compound  space group  system  theory  average outward relaxation of the first-neighbor shell around the defect [angstrom]  largest displacement of a host atom [angstrom]
tetragonal Y2Pd5Si2  P4/mmm  neutral V_Si, 36-atom cell  r2SCAN  -0.063  0.088
cubic Rh2CuGe  Fm-3m  neutral Cu_Ge, 32-atom cell  r2SCAN  0.053  0.072
hexagonal Sc10Ga3Sb3  P-62m  neutral Ga_Sb, 32-atom cell  r2SCAN  -0.064  0.105
MgPd2Cu  P4/mmm  neutral Cu-on-Pd antisite, 32-atom cell  r2SCAN  -0.014  0.048
rhombohedral Y6ScAlN8  R-3m  neutral V_Y (site 3 of 3), 48-atom cell  r2SCAN  0.163  0.323
Hf2Zr3Sb3  P63/mcm  neutral Sb-on-Zr antisite, 32-atom cell  r2SCAN  -0.075  0.208
monoclinic YPd8Cu4  C2/m  neutral V_Cu, 26-atom cell  r2SCAN  -0.030  0.116
orthorhombic ZrAuGaSn  Pmmm  neutral Au_Zr, 32-atom cell  r2SCAN  -0.064  0.220
tetragonal BaMg2AgGa  I4mm  neutral Ga_Ag, 25-atom cell  r2SCAN  -0.059  0.071
Zr4InGe  P4/mcc  neutral Ge vacancy, 24-atom cell  r2SCAN  -0.012  0.063
trigonal HfRhP  P31m  neutral Rh_P (next to 3 Hf and 6 Rh), 27-atom cell  r2SCAN  0.039  0.139
tetragonal TiAg3Zn12  P4/mmm  neutral V_Ag (site 2 of 2), 32-atom cell  r2SCAN  -0.089  0.139